First-principles data

| Compound | Case | Method | Remark | Minimum energy thermochemically required for the reaction at 0 K [eV] |
|---|---|---|---|---|
| the gas-phase dissociative electron attachment e⁻ + Ti(CH2tBu)Cl3 → TiCl3⁻ + CH2tBu | - | PBE0-D3(BJ)//ωB97X-D3(BJ) | not checked against measurements | 0.05 |
| gas-phase dissociative electron attachment e⁻ + InBr3(NHMe2) → InBr3⁻ + HNMe2 | - | CCSD(T)//ωB97X-D3(BJ) | not checked against measurements | -0.93 |
| gas-phase dissociative electron attachment e⁻ + TaEtCl4 → TaCl4⁻ + C2H5 | - | CCSD(T)//ωB97X-D3(BJ) | not checked against measurements; a ground state's spin is unsure | 0.43 |
| the gas-phase dissociative electron attachment e⁻ + YCp2Br → YCp2 + Br⁻ | - | PBE0-D3(BJ)//ωB97X-D3(BJ) | not checked against measurements | 1.61 |
| gas-phase dissociative electron attachment e⁻ + Si(iBu)F3 → Si(iBu)F2⁻ + F | - | CCSD(T)//ωB97X-D3(BJ) | not checked against measurements | 5.40 |
| gas-phase ion-pair formation e⁻ + GeH2(NMe2) → GeH2⁻ + NMe2⁺ (rearranged) + e⁻ | - | r²SCAN-D4//ωB97X-D3(BJ) | not checked against measurements | 6.85 |
| gas-phase electron-impact dissociative ionization Pt(O2CH)2 + e⁻ → O2CH⁺ (rearranged) + Pt(O2CH) + 2e⁻ | - | CCSD(T)//ωB97X-D3(BJ) | not checked against measurements | 12.35 |
| the gas-phase dissociative electron attachment e⁻ + Fe(CO)4(PF3) → Fe(CO)4⁻ + PF3 | - | B2GP-PLYP-D3(BJ)//ωB97X-D3(BJ) | not checked against measurements; the double hybrid and the other functionals disagree; spin-contaminated | 1.34 |
| gas-phase ion-pair formation e⁻ + Mo(NCMe)2 → Mo(NCMe)⁻ + MeCN⁺ + e⁻ | NCMe: acetonitrile | ωB97M-V//ωB97X-D3(BJ) | not checked against measurements; a ground state's spin is unsure | 12.95 |
| gas-phase ion-pair formation e⁻ + YH(NEtMe)2 → Y(NEtMe)2⁺ (rearranged) + H⁻ + e⁻ | - | PBE0-D3(BJ)//ωB97X-D3(BJ) | not checked against measurements | 7.18 |
| the gas-phase dissociative electron attachment e⁻ + VCl3(NEt2) → VCl2(NEt2)⁻ + Cl | - | ωB97M-V//ωB97X-D3(BJ) | not checked against measurements | 1.28 |
| the gas-phase dissociative ionization e⁻ + Mo(MeCp)(NO) → Mo(NO) + MeCp⁺ + 2 e⁻ | - | CCSD(T)//ωB97X-D3(BJ) | not checked against measurements; some of this molecule's thresholds have a large triples correction; a ground state's spin is unsure; spin-contaminated | 11.89 |
| gas-phase dissociative ionization e⁻ + Pt(CO)2(NCMe) → Pt(CO)2 + MeCN⁺ + 2 e⁻ | NCMe: acetonitrile | PBE0-D3(BJ)//ωB97X-D3(BJ) | not checked against measurements | 12.33 |
| gas-phase dissociative electron attachment e⁻ + Ru(CO)2(tBu-dad) → Ru(CO)(tBu-dad)⁻ + CO | tBu-dad: 1,4-di-tert-butyl-1,4-diazabutadiene | ωB97M-V//ωB97X-D3(BJ) | not checked against measurements; a ground state's spin is unsure | 0.88 |
| gas-phase dissociative ionization e⁻ + Cu(OH)(iPr-amd) → Cu(OH) + iPr-amd⁺ (rearranged) + 2 e⁻ | iPr-amd: N,N'-diisopropylacetamidinato | PBE0-D3(BJ)//ωB97X-D3(BJ) | not checked against measurements | 8.48 |
| gas-phase dissociative ionization e⁻ + Ir(iPr-amd)(C2H4) → Ir(C2H4) + iPr-amd⁺ (rearranged) + 2 e⁻ | iPr-amd: N,N'-diisopropylacetamidinato | ωB97M-V//ωB97X-D3(BJ) | not checked against measurements | 9.24 |
| gas-phase dissociative electron attachment e⁻ + GeCl3(OEt) → GeCl2(OEt)⁻ + Cl | - | CCSD(T)//ωB97X-D3(BJ) | not checked against measurements | 0.42 |
| gas-phase dissociative ionization e⁻ + CoEt(CO)4 → CoEt(CO)3⁺ + CO + 2 e⁻ | - | r²SCAN-D4//ωB97X-D3(BJ) | not checked against measurements; the double hybrid and the other functionals disagree | 8.70 |
| gas-phase dissociative electron attachment e⁻ + BCl2(dmp) → BCl(dmp) + Cl⁻ | dmp: 3-dimethylaminopropyl | CCSD(T)//ωB97X-D3(BJ) | not checked against measurements | 1.55 |
| electron-impact ion-pair formation from gas-phase GeCl4(NH3) producing GeCl4⁻ and NH3⁺ | - | CCSD(T)//ωB97X-D3(BJ) | not checked against measurements | 8.49 |
| NbF4 + tBu⁺ fragmentation channel of gaseous Nb(tBu)F4 under electron impact, with 2 e⁻ outgoing | - | r²SCAN-D4//ωB97X-D3(BJ) | not checked against measurements | 8.74 |
| gas-phase dissociative ionization e⁻ + Ru(CO)4(py) → Ru(CO)3(py) + CO⁺ + 2 e⁻ | py: pyridine | PBE0-D3(BJ)//ωB97X-D3(BJ) | not checked against measurements | 15.23 |
| gas-phase dissociative ionization e⁻ + Cu(acac)(C2Me2) → Cu(C2Me2) + acac⁺ (rearranged) + 2 e⁻ | C2Me2: 2-butyne, acac: acetylacetonato | ωB97M-V//ωB97X-D3(BJ) | not checked against measurements | 12.82 |
| gas-phase dissociative ionization e⁻ + Pt(C2Me2)(CO)2 → Pt(C2Me2)(CO)⁺ + CO + 2 e⁻ | C2Me2: 2-butyne | r²SCAN-D4//ωB97X-D3(BJ) | not checked against measurements | 9.78 |
| gas-phase dissociative ionization e⁻ + Cu(acac)(py) → Cu(py) + acac⁺ (rearranged) + 2 e⁻ | acac: acetylacetonato, py: pyridine | B2GP-PLYP-D3(BJ)//ωB97X-D3(BJ) | not checked against measurements | 12.64 |
| gas-phase dissociative ionization e⁻ + CoCp(CO)(NMe3) → CoCp(CO)⁺ + NMe3 + 2 e⁻ | - | PBE0-D3(BJ)//ωB97X-D3(BJ) | not checked against measurements; a ground state's spin is unsure | 7.87 |
| the gas-phase dissociative ionization e⁻ + CoCp(vtms) → CoCp + SiMe3(vinyl)⁺ + 2 e⁻ | vtms: vinyltrimethylsilane | PBE0-D3(BJ)//ωB97X-D3(BJ) | not checked against measurements | 10.94 |
| the gas-phase dissociative ionization e⁻ + SeMe(tBu) → Se(tBu)⁺ + CH3 + 2 e⁻ | - | ωB97M-V//ωB97X-D3(BJ) | not checked against measurements | 11.04 |
| gas-phase dissociative ionization e⁻ + CoCp(CO)(py) → Co(CO)(py) + Cp⁺ + 2 e⁻ | py: pyridine | ωB97M-V//ωB97X-D3(BJ) | not checked against measurements; a ground state's spin is unsure | 11.22 |
| ionizing electron–La(NCO)3 collision producing La(NCO)2 + NCO⁺ + 2e in the gas phase | - | ωB97M-V//ωB97X-D3(BJ) | not checked against measurements | 16.95 |
| gas-phase dissociative ionization e⁻ + AsH(NEtMe)2 → As(NEtMe)2⁺ + H + 2 e⁻ | - | PBE0-D3(BJ)//ωB97X-D3(BJ) | not checked against measurements | 8.46 |
| the gas-phase dissociative electron attachment e⁻ + NbCl5(C2H4) → NbCl4(C2H4)⁻ + Cl | - | PBE0-D3(BJ)//ωB97X-D3(BJ) | not checked against measurements | -0.15 |